DD-r2SCANH run on CaF6Ti (C2/m), substitutional lutetium on the calcium site, 1 in every 4 substituted finished: cell spin magnetic moment = 1 Bohr magnetons, highest spin magnetic moment among all atomic sites = 0.473 Bohr magnetons
PET-OMAD-S (machine-learned potential) run on AlGa3Pt10Y2 (Amm2) finished: polycrystalline shear wave velocity = 2.074 km/s, Debye temperature derived from elastic moduli = 277.1 K
hybrid DFT (HSE06) run on (11-20)-oriented AsHgP surface (R3m), thickness t = 3.5 Å finished: electron work function = 4.34 eV
rVV10 run on MoSe4Ta (Cm) finished: E_f = -0.67 eV atom⁻¹
DFT-PBEsol run on (100)-oriented AgAuCl6Cs2 surface (I4/mmm), thickness t = 14.4 Å finished: electron affinity = 5.18 eV
DFT (r2SCAN) run on (001)-oriented Fe2Ni6Pd surface (C2/m), thickness t = 21.4 Å finished: net magnetic moment μ = 1.17 μB/atom
DFT-PBEsol run on Hg4SeTe4Zn (I-4), substitutional gallium on the mercury site, 1 in every 12 substituted finished: calculated energy of the lowest unoccupied state relative to the highest occupied state = 0.000 eV
DFT-PBEsol run on Co3Ni4RuSi4 (Pm) finished: formation energy referenced to the Pnma phases of CoNiSi and RuNiSi = 18.94 meV per atom, Poisson's ratio (Voigt–Reuss–Hill average) = 0.332, longitudinal sound velocity v_l (polycrystalline) = 6.563 km/s, polycrystalline shear wave velocity = 3.295 km/s, Debye temperature derived from elastic moduli = 497.0 K